{"formula": "BiSb", "case": "(11-20) film, about 9 Å thick, with Pb for the outermost Sb", "xc": "GGA-PBE", "work function φ [eV]": 3.8}
{"formula": "trigonal Si", "sg": "P-3m1", "case": "neutral Si_i, 36-site supercell", "xc": "GGA-PBE", "theoretical largest Eg near the Fermi energy [eV]": 0.340, "theoretical energy separation between the highest filled and lowest empty states [eV]": 0.000, "expt.": "undoped Si (phase not stated): band gap 1.12 eV (298 K, indirect, bulk)"}